Compound & Space group & Case & Functional & Remark & Harmonic average of the effective mass of holes over crystal directions [m_0] \\
\hline
monoclinic HfZrP$_{2}$Cl$_{2}$ & Pm & ultrathin sheet, layer count 2 & PBE & doubtful & 2.431 \\
monoclinic Sn$_{2}$S$_{3}$Se & Cm & ultrathin sheet, layer count 2 & r²SCAN+D3(BJ) & doubtful & 0.475 \\
monoclinic hafnium titanium vanadium oxide (Hf$_{2}$TiVO$_{8}$) & Cm & - & r²SCAN & doubtful & 6.732 \\
monoclinic Sn$_{2}$Ge$_{2}$Se$_{3}$Te & Pm & - & rev-vdW-DF2 & - & 0.190 \\